Crystal, System, Functional, Remark, BE(B 1s) relative to E_vac of the surface prior to adsorption (single-line experimental calibration) [eV]
α-cristobalite SiO₂(101) slab with single (Q3) silanols at a coverage of 4.9 nm⁻², "B atom (in C6H19BHfN3O2; bonded to 2 O, and to O of the surface) of the adsorbed product of the step B-O-H* + Hf(NMe2)4 → B-O-Hf(NMe2)3* + HNMe2 (earlier: BCl3 binds at O-H and loses Cl as HCl, then H2O replaces the grafted group's Cl with OH, releasing HCl (twice)), coverage 0.61 × 10¹⁴ cm⁻²", r2SCAN ΔSCF on r2SCAN+rVV10 geometries, "its lab check passed, but had no case like this; the product may have lower forms; less sure, as electrons probably drifted into a level that the hole pulls down", 198.29